Relaxed structures from a DFT study of the reaction OH* + N2H4 → NHNH2* + H2O (surface group's replacement) on hydroxylated monoclinic HfO2(-111), with 2.3 terminal OH and 2.3 bridging OH per nm²

They can include metastable forms, forms that only their symmetry keeps from distorting, and reference structures, such as a clean host or a free molecule. Many lattices were held, and may come from another functional. Learned potentials proposed many of the starting structures, and made any amorphous part.

A slab (14 H, 36 Hf, 2 N and 77 O atoms), relaxed in r2SCAN+rVV10 with the first 45 atoms held:
129
Lattice="11.8704 0 0 -4.9449 11.0328 0 0 0 25" pbc="T T F"
H 5.751 0.775 6.004
H 0.148 4.439 6
H 6.411 8.122 6.001
O 6.536 0.742 6.556
O 0.933 4.409 6.553
O 7.196 8.091 6.554
H 7.313 2.317 6.789
H 1.708 5.995 6.787
H -3.897 9.674 6.787
O 7.827 3.063 7.194
O 2.221 6.74 7.193
O -3.384 10.418 7.194
O 10.59 0.437 7.717
O 4.985 4.115 7.717
O -0.62 7.793 7.717
O 4.18 0.523 7.891
O -1.425 4.201 7.891
O 4.84 7.878 7.891
O 1.743 1.992 8.309
Hf 9.5 2.307 8.263
O 8.008 5.67 8.308
Hf 3.895 5.984 8.263
O 2.403 9.348 8.307
Hf -1.71 9.662 8.263
Hf 6.26 0.164 8.485
O 8.253 0.694 8.528
Hf 3.756 2.563 8.468
Hf 0.655 3.841 8.484
O 2.648 4.372 8.528
Hf -1.849 6.241 8.467
Hf 6.92 7.519 8.484
O -2.957 8.05 8.527
Hf 4.416 9.918 8.467
Hf 0.508 0.409 8.787
Hf 6.774 4.087 8.787
Hf 1.168 7.764 8.787
O 5.817 2.115 9.188
O 0.213 5.793 9.187
O 6.478 9.47 9.187
O -0.555 2.245 9.378
O 5.71 5.923 9.378
O 0.105 9.6 9.378
O 8.502 3.201 9.729
O 2.897 6.879 9.728
O -2.708 10.556 9.728
O 3.707 2.77 10.435
O -1.901 6.459 10.435
O 4.354 10.124 10.435
O 6.618 0.15 10.791
O 1.008 3.838 10.776
O 7.27 7.502 10.793
O 0.204 0.302 10.939
O 6.476 3.973 10.941
O 0.867 7.656 10.939
Hf 5.5 1.976 11.295
Hf -0.116 5.659 11.293
Hf 6.136 9.341 11.31
Hf -0.269 2.285 11.535
Hf 5.998 5.956 11.54
O 4.231 0.414 11.604
O -1.391 4.096 11.578
O 4.881 7.76 11.619
Hf 0.394 9.638 11.551
O 9.631 1.682 11.699
O 4.016 5.365 11.67
O -1.581 9.038 11.68
Hf -2.695 10.857 11.74
Hf 8.513 3.489 11.75
Hf 2.9 7.175 11.751
Hf 8.373 0.105 12.011
Hf 2.757 3.805 11.974
Hf -2.849 7.472 11.985
O 1.775 1.812 12.324
O 8.044 5.471 12.354
O 2.416 9.153 12.368
O 7.24 1.943 12.522
O 1.623 5.63 12.508
O -3.959 9.311 12.483
O 4.551 3.005 12.845
O -1.064 6.674 12.859
O 5.169 10.316 12.853
O -0.248 2.651 13.547
O 5.985 6.175 13.573
O 0.363 9.88 13.596
O 8.804 3.53 13.923
O 3.18 7.201 13.914
O -2.36 10.902 13.892
O 2.436 3.676 14.073
O -3.193 7.342 14.096
O 3.09 11.004 14.124
Hf 1.485 1.715 14.452
Hf 7.737 5.356 14.494
Hf 2.127 9.039 14.521
O 0.214 0.159 14.64
O 6.261 8.72 14.668
Hf -3.626 9.342 14.719
O 5.593 1.394 14.76
Hf 7.594 1.926 14.807
Hf 4.497 3.219 14.808
O -0.015 5.093 14.798
Hf 1.977 5.611 14.808
Hf -1.128 6.901 14.824
Hf 5.171 10.553 14.878
Hf -1.26 3.478 15.031
O 6.514 3.773 15.015
Hf 4.993 7.156 15.005
O 0.889 7.46 15.019
Hf -0.607 10.832 15.056
O 9.673 1.586 15.421
O 4.058 5.255 15.405
O -1.639 8.931 15.449
O 3.259 1.673 15.568
O -2.355 5.347 15.579
O 3.916 8.967 15.593
O 0.413 2.665 16.092
O 6.671 6.402 16.11
O 1.071 10.066 16.113
H 0.941 3.41 16.494
H 7.165 7.124 16.537
H 1.589 10.819 16.509
O 7.311 1.333 16.742
O 1.723 4.967 16.73
N -4.213 9.536 16.765
N 6.405 10.255 16.974
H 11.559 0.188 17.238
H 2.539 4.918 17.238
H 8.113 1.304 17.271
H -3.605 9.684 17.566
H 5.891 9.83 17.745

A slab (14 H, 36 Hf, 2 N and 77 O atoms), relaxed in r2SCAN+rVV10 with the first 45 atoms held:
129
Lattice="11.8704 0 0 -4.9449 11.0328 0 0 0 25" pbc="T T F"
H 5.751 0.775 6.004
H 0.148 4.439 6
H 6.411 8.122 6.001
O 6.536 0.742 6.556
O 0.933 4.409 6.553
O 7.196 8.091 6.554
H 7.313 2.317 6.789
H 1.708 5.995 6.787
H -3.897 9.674 6.787
O 7.827 3.063 7.194
O 2.221 6.74 7.193
O -3.384 10.418 7.194
O 10.59 0.437 7.717
O 4.985 4.115 7.717
O -0.62 7.793 7.717
O 4.18 0.523 7.891
O -1.425 4.201 7.891
O 4.84 7.878 7.891
O 1.743 1.992 8.309
Hf 9.5 2.307 8.263
O 8.008 5.67 8.308
Hf 3.895 5.984 8.263
O 2.403 9.348 8.307
Hf -1.71 9.662 8.263
Hf 6.26 0.164 8.485
O 8.253 0.694 8.528
Hf 3.756 2.563 8.468
Hf 0.655 3.841 8.484
O 2.648 4.372 8.528
Hf -1.849 6.241 8.467
Hf 6.92 7.519 8.484
O -2.957 8.05 8.527
Hf 4.416 9.918 8.467
Hf 0.508 0.409 8.787
Hf 6.774 4.087 8.787
Hf 1.168 7.764 8.787
O 5.817 2.115 9.188
O 0.213 5.793 9.187
O 6.478 9.47 9.187
O -0.555 2.245 9.378
O 5.71 5.923 9.378
O 0.105 9.6 9.378
O 8.502 3.201 9.729
O 2.897 6.879 9.728
O -2.708 10.556 9.728
O 3.707 2.782 10.429
O -1.91 6.455 10.436
O 4.374 10.139 10.438
O 6.619 0.147 10.795
O 1.006 3.84 10.771
O 7.281 7.518 10.796
O 0.201 0.294 10.946
O 6.473 3.98 10.937
O 0.862 7.659 10.944
Hf 5.496 1.977 11.289
Hf -0.115 5.66 11.281
Hf 6.157 9.335 11.292
Hf -0.266 2.287 11.538
Hf 5.996 5.965 11.541
O 4.224 0.415 11.57
O -1.389 4.087 11.584
O 4.881 7.766 11.566
Hf 0.379 9.642 11.589
O 9.636 1.664 11.719
O 4.03 5.371 11.704
O -1.599 9.038 11.69
Hf -2.693 10.867 11.742
Hf 8.513 3.484 11.752
Hf 2.902 7.185 11.754
Hf 8.354 0.101 11.995
Hf 2.754 3.808 11.968
Hf -2.854 7.475 12.005
O 1.768 1.823 12.319
O 8.026 5.462 12.354
O 2.422 9.158 12.356
O 7.234 1.948 12.509
O 1.626 5.637 12.497
O -3.975 9.319 12.549
O 4.546 2.994 12.831
O -1.076 6.654 12.837
O 5.176 10.242 12.879
O -0.25 2.61 13.558
O 6.028 6.338 13.578
O 0.368 9.906 13.616
O 8.817 3.522 13.921
O 3.211 7.213 13.911
O -2.336 10.95 13.85
O 2.442 3.693 14.057
O -3.212 7.33 14.111
O 3.088 11.027 14.093
Hf 1.495 1.714 14.474
Hf 7.759 5.362 14.487
Hf 2.093 9.054 14.505
O 0.2 0.155 14.748
O 5.579 1.405 14.805
Hf 7.576 1.927 14.801
Hf 4.502 3.241 14.787
O 0.006 5.057 14.772
Hf 1.995 5.62 14.792
Hf -1.112 6.861 14.792
Hf -3.535 9.398 14.759
Hf 5.157 10.578 14.824
O 6.509 3.789 14.941
Hf -1.25 3.46 15.038
O 0.907 7.437 15.003
Hf 5.009 7.176 15.053
O 6.378 8.803 15.152
Hf -0.671 10.868 15.173
O -1.544 8.829 15.273
O 9.674 1.56 15.415
O 4.078 5.295 15.408
O 3.927 9.007 15.542
O 3.26 1.769 15.568
O -2.348 5.324 15.586
O 0.429 2.677 16.104
O 6.652 6.277 16.138
O 1.115 10.063 16.109
H 0.956 3.435 16.485
H 1.623 10.807 16.517
N -3.018 10.406 16.616
O 1.74 4.971 16.717
H 7.171 6.896 16.663
O 7.331 1.393 16.754
H 1.357 0.124 16.997
H 8.155 1.353 17.249
H 2.558 4.923 17.221
N -1.687 10.531 17.2
H -1.437 9.675 17.688
H 3.269 0.267 17.863
